First-principles data

WSeS in P-6m2 by HSE06+D3 -> magnetic moment 0.0 μB/atom
PbCsP in P63mc, hexagonal by r2SCAN+rVV10 -> magnetic moment 0.0 μB/atom
ReMo in P42/mmc, tetragonal by r²SCAN -> magnetic moment 0.0 μB/atom
Sn2CuCoHf2 in Pmn21, orthorhombic by r²SCAN -> magnetic moment 0.0 μB/atom